Simulation summary

When the (0 0 1) surface plane of ScTiNi (space group Pnma) (11.0-Å-thick slab) is calculated with HSE (remark: doubtful: it includes the strain energy of another functional's geometry), the γ_surf is 1.97 J/m².
We ran GGA-PBEsol on the (101̄0) surface plane of Sc₆MnAs₂ (space group P6̄2m) (12.5-Å-thick slab) and found that its γ_surf is 1.20 J/m².
When the (0001) surface plane of ScFe₆Ge₄ (space group R3̄m) (19.6-Å-thick slab) is calculated with GGA-PBEsol (remark: not the ground state), the γ_surf is 1.78 J/m².
We ran r²SCAN+rVV10 on the (0 1 0) surface plane of ZnBi₂O₄ (space group C2/m) (5.1-Å-thick slab) and found that its γ_surf is 0.94 J/m².
We ran GGA-PBEsol on the (112̄0) surface plane of YInSnBr₆ (space group P312) (3.7-Å-thick slab) and found that its γ_surf is 0.19 J/m².
We ran GGA-PBEsol on the (11-20) surface of NaFeO6I (space group P312) (5.0 Å film) and found that its γ_surf is 0.95 J/m².
When the (1 0 0) surface plane of Zr₃SiN (space group Cmcm) (6.9-Å-thick slab) is calculated with r²SCAN, the γ_surf is 2.34 J/m².
We ran SevenNet-l3i5 (machine-learned potential) on the (1 1 1) surface plane of manganese (Mn) (space group Pm3̄n) (6.6-Å-thick slab) and found that its γ_surf is 2.93 J/m².
When the (0 0 1) surface plane of PdNi₂B (space group Cmcm) (6.6-Å-thick slab) is calculated with HSE (remark: doubtful: it includes the strain energy of another functional's geometry), the γ_surf is 1.91 J/m².
We ran r²SCAN on the (001) surface of Co3PtNi2 (space group I41/amd) (21.0 Å film) and found that its γ_surf is 2.56 J/m².
We ran r²SCAN on the (112̄0) surface plane of SnHgS₂ (space group R3̄m) (5.4-Å-thick slab) and found that its γ_surf is 0.45 J/m².
We ran HSE on the (112̄0) surface plane of WMo₂AlN₄ (space group P3m1) (5.9-Å-thick slab) (remark: doubtful: it includes the strain energy of another functional's geometry) and found that its γ_surf is 1.16 J/m².
When the (001) surface of Na3Ca2TaO6 (space group Fddd) (4.9 Å film) is calculated with r²SCAN+rVV10, the γ_surf is 1.29 J/m².
When the (101) surface of Ti4CuBi2 (space group I4/mcm) (10.9 Å film) is calculated with MACE-MPA-0 (machine-learned potential), the γ_surf is 1.27 J/m².
We ran GGA-PBEsol on the (1 1 0) surface plane of BaAu₂InSn (space group P4/nmm) (9.8-Å-thick slab) and found that its γ_surf is 0.67 J/m².
When the (112̄0) surface plane of InNiO₃ (space group R3c) (10.4-Å-thick slab) is calculated with r²SCAN+rVV10 (remark: doubtful: it includes the strain energy of another functional's geometry), the γ_surf is 1.57 J/m².
When the (1 0 0) surface plane of BaInGa₂Ge (space group C2) (9.7-Å-thick slab) is calculated with HISS+SOC (remark: doubtful: it includes the strain energy of another functional's geometry), the γ_surf is 0.49 J/m².
We ran r²SCAN+rVV10 on the (112̄0) surface plane of Pd₂Te₃ (space group R3̄m) (8.1-Å-thick slab) and found that its γ_surf is 0.82 J/m².
We ran r²SCAN+rVV10 on the (112̄0) surface plane of Ta₂MoCrN₄ (space group P6̄m2) (5.7-Å-thick slab) and found that its γ_surf is 2.32 J/m².
We ran vdW-DF-C09 on the (0 0 1) surface plane of Mo₃Zn₂N (space group P4₁32) (5.0-Å-thick slab) (remark: doubtful: it includes the strain energy of another functional's geometry) and found that its γ_surf is 3.11 J/m².
When the (1 1 0) surface plane of BaCaZnIn (space group F4̄3m) (8.3-Å-thick slab) is calculated with BEEF-vdW (remark: doubtful: it includes the strain energy of another functional's geometry), the γ_surf is 0.53 J/m².
We ran GAM on the (100) surface of BaNiO2 (space group Cmcm) (8.4 Å film) (remark: doubtful: it includes the strain energy of another functional's geometry) and found that its γ_surf is 1.18 J/m².
We ran MACE-MPA-0 (machine-learned potential) on the (100) surface of Ir2Rh (space group I4/mmm) (4.0 Å film) and found that its γ_surf is 2.77 J/m².
We ran r²SCAN on the (10-10) surface of Zr2NiP2 (space group P63/mmc) (9.7 Å film) and found that its γ_surf is 2.20 J/m².